Computed values

compound  symmetry  method  remark  result
Zr(HPO3)2  P-3m1  r²SCAN+D4  -  ΔH_f -2.3 eV/atom
Lu2Ni2Pb  Immm  r2SCAN  -  ΔH_f -0.4 eV/atom
TaV2B4  Immm  PBE  -  ΔH_f -0.8 eV/atom
Na2AgCd2O2F3  P4/nmm  r2SCAN  -  ΔH_f -1.9 eV/atom
Fe2OF4  I-42m  r²SCAN+U  -  largest site-resolved magnetic moment 3.75 μB; magnetization 0.00 T; energy advantage of parallel spin alignment over the best alternative arrangement -270 meV per magnetic atom
CuI  Pa-3  r²SCAN+rVV10  -  magnetic moment per atom 0.0 μB/atom
KSi2BO6  R3  r2SCAN  -  ΔH_f -2.8 eV/atom
Cs2NiF5  P4/mmm  r2SCAN  -  volume 21 Å^3/atom
SeO3Cl2  Cm  HSE06  -  calculated minimum direct band gap 4.17 eV
PdCrS2  R-3m  r2SCAN  -  ρ_calc 5.28 g/cm3; cohesive energy (E_coh) 4.02 eV/atom; density of states at the Fermi energy 0.476 per eV per atom
GdPt2In  P6_3/mmc  r2SCAN  the magnetic order is undecided  magnetic moment per atom 1.8 μB/atom
MgScS2  P-3m1  r2SCAN  -  incompressibility 90 GPa
YNiAlSi  Cmc2_1  r2SCAN  -  ΔH_f -0.7 eV/atom
Zn4TlP3  P4/mmm  r2SCAN  -  ΔH_f -0.2 eV/atom
Ca2Au4CdSn  Amm2  r2SCAN  -  ΔH_f -0.6 eV/atom
Na2HgGa  F-43m  r2SCAN  -  magnetic moment per atom 0.0 μB/atom